[GGA-PBEsol] NaCaHfNbO₆ in F-43m: formation energy per atom = -2.95 eV atom⁻¹
[GGA-PBE] TiTaSiGe in Pmmn, (100)-plane biaxial strain: -1.2%: cell volume per atom = 15.7 A^3/atom
[PBE+D3(BJ)] AgGaSeTe in R3m, keeping the InGaSeTe lattice: near-Fermi-level density of states (DOS, window half-width ≈ 0.2 eV) = 0.809 states/eV per atom, mean Fermi speed = 3.681 10⁵ m/s
[GW (G₀W₀@LDA)] rock-salt calcium monosulfide in Fm-3m, (001)-plane biaxial strain: -0.75%: calculated energy band gap = 4.20 eV [experimental value: unstrained CaS (Fm-3m): band gap 4.4 eV (indirect)]
[optB88-vdW] HfZrSe₃Te in P3m1, -1.5% biaxial strain parallel to (0001), zero out-of-plane strain: near-Fermi-level density of states (DOS, window half-width ≈ 0.2 eV) = 0.189 states/eV per atom
[WC] CoNiCu in Imm2: near-Fermi-level density of states (DOS, window half-width ≈ 0.2 eV) = 1.169 states/eV per atom, mean Fermi speed = 2.349 10⁵ m/s, near-EF spin polarization = -72.75 %, maximum site-projected spin moment = 1.630 μ_B
[rVV10] FeBr3 in R-3, +1.2% biaxial strain in the (0001) plane: cell parameter a = 6.558 Å, c = 17.75 Å, mass density = 4.455 g/cc, average nearest-neighbour interatomic distance = 2.479 Å, minimum first-shell coordination distance d_min of Fe = 2.479 Å, distance from Fe to its farthest first-shell neighbor = 2.685 Å [experimental value: unstrained FeBr3 (hexagonal, R-3): density 4.5 g/cm³; unstrained FeBr3 (α-TiCl3 type, R-3): a = 6.42, c = 18.4 Å (X-ray diffraction)]
[GFN1-xTB (tight binding)] Ni₆GeSi₅ in Pmm2, (001)-plane biaxial strain: -2.4% (remark: doubtful: it relaxed to a cell whose proportions differ from the given one's by over 8%): cell volume per atom = 12.9 A^3/atom
[GGA-PBEsol] CuCrOS in Pm, sheared by +2.4% between the [010] and [100] axes: maximum site-projected spin moment = 2.707 μ_B, strain energy Es = 1.271 meV per atom, shearing stress (τ) = 1.349 GPa
[LAK] cubic perovskite lithium strontium hydride: G_Hill = 48.81 GPa, modulus of elasticity (Hill average) = 107.8 GPa, elastic stiffness constant C11 = 112.0 GPa, elastic stiffness constant C12 = 12.17 GPa, elastic stiffness constant C44 = 48.09 GPa
[MACE-MPA-0 (machine-learned potential)] RuFe4 in Fmmm: cell volume per atom = 12.5 A^3/atom
[GGA-PBE] ditungsten nitride in P-31m: cell volume per atom = 12.5 A^3/atom